DFT results

α-cristobalite SiO₂(101) with a single-silanol density of 4.9 nm⁻², band of the Si-O stretch of OH bonded to Si (mixed with the bend of OH bonded to Si; motion of the slab's own bonds; the lower in wavenumber of 2 such; 2 modes per cell) at the reacting site before the step B-O-H* + HfCl4 → B-O-HfCl3* + HCl (earlier: BCl3 binds at O-H and loses Cl as HCl, then H2O replaces the grafted group's Cl with OH, releasing HCl (twice)), lateral cell size 1.6 nm²; r2SCAN+rVV10 (remark: not checked against measurements); absolute IR intensity A per cell (E-field perpendicular to the surface): 130 km/mol
hydroxylated α-Al2O3(0001), with 15.3 bridging OH per nm², band of the umbrella of CH3 bonded to Si (3 modes per cell) at the reacting site before the step O-SiMe3* + TiCl4 → O-TiCl3* + SiMe3Cl (earlier: SiMe3(NMe2) binds at O-H and loses NMe2 as HNMe2), 1.4 nm² cell; r2SCAN+rVV10 (remark: not checked against measurements); absolute IR intensity A per cell (E-field perpendicular to the surface): 31 km/mol
otherwise H-terminated Si(110), band of the Si-H stretch of SiH bonded to three Si (one mode per cell) at the reacting site after the step Cl* + H* → HCl(g) (at two top atoms that face each other across a trough (Ge-Cl and Ge-H)), lateral cell size 1.3 nm²; r2SCAN+rVV10 (remark: not checked against measurements; the product may have lower forms); absolute IR intensity A per cell (E-field perpendicular to the surface): 9.2 km/mol
β-Si₃N₄(0001) with 6.0 NH₂/nm² and 6.0 NH/nm², band of the C-O stretch of CO bonded to Ru (the higher in wavenumber of 2 such; one mode per cell) at the reacting site after the step Ru(dmbd)(CO)3 → Ru(dmbd)(CO)2* + CO (dmbd = 2,3-dimethylbutadiene), lateral cell size 1.5 nm²; DFT (PBEsol) (remark: not checked against measurements; the product may have lower forms); absolute IR intensity A per cell (E-field perpendicular to the surface): 0.8 km/mol
a-InGaZnO₄ surface at a coverage of 6.9 OH/nm², band of the bend of OH bonded to Ga and In (the higher in wavenumber of 2 such; one mode per cell) at the reacting site before the step O-H* + O-SiMe2(NMe2)* → (O)2SiMe2* + HNMe2 (earlier: SiMe2(NMe2)2 binds at O-H and loses NMe2 as HNMe2), lateral cell size 1.2 nm²; DFT (PBEsol) (remark: not checked against measurements; one small patch, and a learned potential made the glass); absolute IR intensity A per cell (E-field perpendicular to the surface): 6.0 km/mol
Ru(0001), with a quarter layer of O in hcp hollows (2×2), band of the rock of CH3 bonded to three Ru (the lower in wavenumber of 2 such; one mode per cell) at the reacting site after the step AlMe3 → AlMe2* + Me*, 1.0 nm² cell; rev-vdW-DF2 (remark: not checked against measurements; the product may have lower forms); absolute IR intensity A per cell (E-field perpendicular to the surface): 0.0 km/mol